r2SCAN+rVV10 predicts that the reaction S-H* + WF6 → S-WF5* + HF (first ligand exchange) on zinc-blende ZnS(110), with one H₂S for each top Zn, a third of them split into SH and H (1.22 nm² slab cell) (remark: the reference surface relaxed to a lower form) has a Bader charge of the reacting S atom at the transition state of -0.82 e, a Bader charge of the reacting H atom at the transition state of 0.53 e, a Bader charge of the reacting W atom at the transition state of 3.25 e and a Bader charge of the reacting F atom at the transition state of -0.68 e.